PbSeO3, nanosheet, +3% biaxial strain in its plane
functional: WC
E_vac − E_CBM: 2.46 eV

TaNbAl4 in P2, monoclinic, on the lattice of TaNbSi4
functional: revPBE
calculated VBM–CBM gap: 0.00 eV

AlB3N4 in Amm2, orthorhombic, at 2 GPa
functional: DFT-LDA
remark: doubtful
harmonic average of the effective mass of holes over crystal directions: 1.319 m0

Ni2WSb in Fm-3m, cubic
functional: GGA-PBE
volume: 14.5 Å3/atom

ZrPtSe4 in P2/m, monoclinic, at 0.5 GPa
functional: GFN1-xTB (tight binding)
remark: doubtful: it relaxed to a cell whose proportions differ from the given one's by over 8%
near-Fermi-level density of states (DOS, window half-width ≈ 0.2 eV): 0.161 states/eV per atom

TaV in Cmmm, orthorhombic
functional: WC
near-Fermi-level density of states (DOS, window half-width ≈ 0.2 eV): 1.712 states/eV per atom
Fermi-surface average of vF: 3.891 10⁵ m/s

PbZrBr6, nanosheet, -1.5% biaxial strain in its plane
functional: DFT-LDA
ionization potential (IP): 6.89 eV

Sr2Zr2OSe5 in Amm2, orthorhombic
functional: MACE-MPA-0 (machine-learned potential)
formation enthalpy: -1.76 eV atom⁻¹

BaSrHgAs2 in P3m1, +4.5% uniaxial strain along [1-100], other dimensions held
functional: GGA-PBEsol
remark: doubtful
near-Fermi-level density of states (DOS, window half-width ≈ 0.2 eV): 0.140 states/eV per atom

PbSi4C2Ge3 in R3m, rhombohedral
functional: rev-vdW-DF2
volume: 17.6 Å3/atom

Si2N2O in Cmc2_1, orthorhombic, +2% uniaxial strain along [100], other dimensions held
functional: GGA-PBE
nearest-neighbor distance averaged over all atoms: 1.686 Å
shortest O–X distance (X in the first shell): 1.651 Å
longest O–X distance (X = first-shell neighbor): 1.651 Å

Zr3CN2 in P-3m1, trigonal
functional: rVV10
calculated VBM–CBM gap: 0.00 eV